First-principles data

A (10-10)-oriented surface of trigonal barium cuprate (space group P3121) (6.5 Å film) was studied in MACE-MPA-0 (machine-learned potential), where its surface energy equals 0.65 J/m2.